When SrCaPt2Zn (Imm2, #44) is calculated with DFT-r2SCAN, the Fermi-level DOS projected onto Sr 4d orbitals (per eV per Sr atom) is 0.47, the Fermi-level DOS projected onto Ca 3d orbitals (per eV per Ca atom) is 0.30, the Fermi-level DOS projected onto Pt 5d orbitals (per eV per Pt atom) is 0.16 and the Fermi-level DOS projected onto Zn 3d orbitals (per eV per Zn atom) is 0.010.